Calculated properties

When a (111) slab in vacuum with 5 cation layers cleaved from bulk cubic ZrO2 (space group P-43m) (surface oxygen replaced by fluorine (2 F per O), 2 O exchanged per side per 45 Å²) is calculated with one-shot HSE06 on r2SCAN+rVV10 orbitals and geometries (remark: not checked against measurements; the film left that phase as it relaxed, and what it became depends on the search), the surface excess energy per unit area, averaged over the top and bottom surfaces and referenced to the crystal and free HF and H2O at 0 K is -0.450 J/m² and the ΔE vs. bulk m-phase (P21/c) and free HF and H2O at 0 K is -0.1 meV per cation.
We ran DFT (r2SCAN) on wurtzite ZnO ((0001) film at +1% biaxial strain, uniform polarization reversal through the layered hexagonal structure) and found that its ½ΔP on switching, c-axis component is 80.5 μC cm⁻².